Calculated properties

According to HSE06 hybrid DFT, orthorhombic NiYCaS₃ (space group No. 63) has a computed least direct gap of 1.93 eV.
According to HSE06 hybrid DFT, rhombohedral FeLiNa₃H₆ (space group No. 166) has a computed least direct gap of 3.65 eV and a computed band gap with spin-orbit coupling of 3.53 eV.
According to HSE06 hybrid DFT, triclinic CuNaKBr₄ (space group No. 2) has a computed least direct gap of 1.86 eV.
According to HSE06 hybrid DFT, tetragonal SnSrF₄ (space group No. 123) has a computed least direct gap of 5.40 eV, a computed band gap with spin-orbit coupling of 4.12 eV and a computed least direct gap with spin-orbit coupling of 5.37 eV.
According to HSE06 hybrid DFT, Rb6SrCl8 (space group Fm-3m) has a computed least direct gap of 6.45 eV and a computed band gap with spin-orbit coupling of 6.40 eV.
At the r2SCAN+rVV10 level, orthorhombic CoFr₂Se₂ (space group No. 72) shows a computed least direct gap of 1.52 eV and a computed band gap with spin-orbit coupling of 1.49 eV.
At the r2SCAN meta-GGA level, orthorhombic BiSr₂LiS₄ (space group No. 74) shows a computed least direct gap of 2.37 eV and a computed band gap with spin-orbit coupling of 1.73 eV.
According to HSE06 hybrid DFT, BaEuAg2Te2F2 (space group P4mm) has a computed least direct gap of 2.14 eV.
At the HSE06 hybrid DFT level, cubic HgEuNaSb (space group No. 216) shows a computed least direct gap of 0.81 eV.
According to r2SCAN+rVV10, monoclinic InScMnTe₃ (space group No. 11) has a computed least direct gap of 0.76 eV and a computed band gap with spin-orbit coupling of 0.37 eV.
At the HSE06 hybrid DFT level, tetragonal NiFr₂Cl₄ (space group No. 139) shows a computed least direct gap of 4.17 eV and a computed band gap with spin-orbit coupling of 4.02 eV.
According to r2SCAN meta-GGA, alpha-KB₃H₈ has a computed least direct gap of 6.60 eV.
At the HSE06 hybrid DFT level, orthorhombic K₈Sb₂Te (space group No. 71) shows a computed least direct gap of 1.22 eV, a computed band gap with spin-orbit coupling of 1.08 eV and a computed least direct gap with spin-orbit coupling of 1.13 eV.
At the r2SCAN+U level, monoclinic V₄O₃F₅ (space group No. 8) shows a computed least direct gap of 0.49 eV.
According to HSE06 hybrid DFT, monoclinic SrTeO₄ (space group No. 15) has a computed least direct gap of 3.45 eV, a computed band gap with spin-orbit coupling of 3.42 eV and a computed least direct gap with spin-orbit coupling of 3.46 eV.
At the HSE06 hybrid DFT level, trigonal Re₂PdO₈ (space group No. 147) shows a computed least direct gap of 3.67 eV.